Formula & Space group & System & Method & Remark & Result \\
\hline
InNTm$_{3}$ & Pm-3m, #221 & (100) surface & r2SCAN & - & N$_{2}$ adsorption energy ΔE$_{ads}$ in the molecular state from r2SCAN -4.30 eV \\
O$_{9}$TiV$_{3}$ & C2/m, #12 & - & r2SCAN+U & the magnetic order is undecided & magnetization M 0.1 Bohr magnetons per atom \\
InKO$_{2}$ & R-3m, #166 & (10-11) surface & r2SCAN & - & surface energy γ 0.8 J m⁻² \\
Ga$_{16}$Pd$_{7}$Sc$_{6}$ & Fm-3m, #225 & (331) surface & r2SCAN & - & surface energy γ 1.2 J m⁻² \\